Simulation summary

Task: estimate the r2SCAN on r2SCAN+rVV10 geometries result for an F atom (in a molecule with no bond to the surface; bonded to C; one of 6 alike) of intact adsorbed hexafluoroacetylacetone (enol) on α-cristobalite SiO2 (101) with silanol number α_OH = 4.9 nm⁻² (single silanols) (adsorbate coverage of 0.61 per nm²).
Answer: Bader effective charge of fluorine in the ground state -0.66 e, QTAIM charge of F in the presence of the core hole, including the hole's charge 0.07 e, ΔN_Bader of the adsorbate (core-hole state minus ground state, overestimates charge transfer) 0.04 and CLS_max − CLS_min for F 1s over like atoms (initial state) 0.18 eV

Q: What does r2SCAN on r2SCAN+rVV10 geometries give for an F atom (bonded to C; one of 2 alike) of intact adsorbed CHF3 on bare α-Al2O3(0001) (coverage 0.73 per nm²)?
A: The Bader effective charge of fluorine in the ground state is -0.67 e, the QTAIM charge of F in the presence of the core hole, including the hole's charge is 0.08 e and the ΔN_Bader of the adsorbate (core-hole state minus ground state, overestimates charge transfer) is 0.09.

Q: What does r2SCAN on r2SCAN+rVV10 geometries give for an F atom (bonded to Mo; F-Mo 1.86 Å) of intact adsorbed MoF6 on uncovered (111) face of copper (adsorbate coverage of 1.14 per nm²)?
A: The Bader effective charge of fluorine in the ground state is -0.58 e.

Task: estimate the r²SCAN result for an extra F atom in amorphous W2N (in one cell, at the most stable site, with nearby atoms W 2.14, W 2.29, N 2.39, W 2.51, W 2.61, W 2.70 Å away) (remark: a most stable site has a host atom moved to another place, and a lower one may have been missed; a learned potential made the glass).
Answer: q_Bader(F) -0.79 e, approximate partial atomic volume of fluorine 6.4 Å^3 and maximum host-atom displacement (N atom) 2.37 Å

Task: estimate the r²SCAN result for F substituting for N at the cation-centred (111) coherent twin boundary in TiN in Fm-3m.
Answer: Bader charge on F at the site closest to the fault plane -0.89 e, distance between fluorine and its closest atom, for F on the site nearest the fault plane 2.238 Å, fluorine Bader net charge away from the fault (bulk-like site) -0.90 e, nearest-neighbor distance of F far from the fault 2.31 Å and relaxation volume far from the fault 4.3 Å^3

Task: estimate the r2SCAN on r2SCAN+rVV10 geometries result for an F atom (bonded to Hf of the surface) of reacted hexafluorobutadiene (split into C4F5 (on Hf and O) and F (on Hf)) on pristine monoclinic HfO2(-111) (adsorbate coverage of 0.76 per nm²) (remark: other products may be lower).
Answer: Bader effective charge of fluorine in the ground state -0.72 e, QTAIM charge of F in the presence of the core hole, including the hole's charge 0.03 e and ΔN_Bader of the adsorbate (core-hole state minus ground state, overestimates charge transfer) 0.23

Q: What does r2SCAN on r2SCAN+rVV10 geometries give for an F atom (bonded to 2 Al of the surface) of reacted SF6 (split into F3S (on Ni) and 3 × F (on Al)) on NiAl(110) (clean surface) (adsorbate coverage of 1.08 per nm²) (remark: other products may be lower)?
A: The Bader effective charge of fluorine in the ground state is -0.93 e, the QTAIM charge of F in the presence of the core hole, including the hole's charge is -0.16 e and the ΔN_Bader of the adsorbate (core-hole state minus ground state, overestimates charge transfer) is 0.30.

Q: What does r²SCAN give for F trapped at a vacancy of Si in Mo3Si in Pm-3n (F next to 5 Mo)?
A: The F Bader charge is -0.78 e and the V_Bader(F) is 8.9 Å^3.

Task: estimate the r2SCAN on r2SCAN+rVV10 geometries result for an F atom (bonded to W; F-W 1.95 Å; one of 2 alike) of intact adsorbed WF6 on bare C54-phase TiSi2(001) (adsorbate coverage of 0.64 per nm²) (remark: the thin slab distorts; the surface is metastable, as it has a lower form; at best metastable, as a reacted form is lower).
Answer: Bader effective charge of fluorine in the ground state -0.67 e, QTAIM charge of F in the presence of the core hole, including the hole's charge -0.01 e, ΔN_Bader of the adsorbate (core-hole state minus ground state, overestimates charge transfer) 0.64 and CLS_max − CLS_min for F 1s over like atoms (initial state) 0.06 eV

Q: What does r²SCAN give for an additional F atom in a-Ru50Ta50 (strongest binding site in one cell, Ta neighbor distances 2.09/2.20/2.30/2.42 Å) (remark: a learned potential made the glass)?
A: The q_Bader(F) is -0.85 e, the approximate partial atomic volume of fluorine is 7.1 Å^3 and the maximum host-atom displacement (Ta atom) is 0.40 Å.

Q: What does r2SCAN on r2SCAN+rVV10 geometries give for an F atom (bonded to C; one of 12 alike) of gaseous bis(hexafluoroacetylacetonato)palladium (Pd(hfac)2) (free molecule)?
A: The Bader effective charge of fluorine in the ground state is -0.65 e, the QTAIM charge of F in the presence of the core hole, including the hole's charge is 0.08 e and the CLS_max − CLS_min for F 1s over like atoms (initial state) is 0.12 eV.

Task: estimate the r²SCAN result for an aluminum–fluorine defect pair (Al_{Ge}–F_{i}) in diamond-cubic Ge (at the measured lattice, charge -2, atom: F with 1 Al at 1.80 Å, part of the defect).
Answer: ground-state partial charge on fluorine from Bader analysis -0.93 e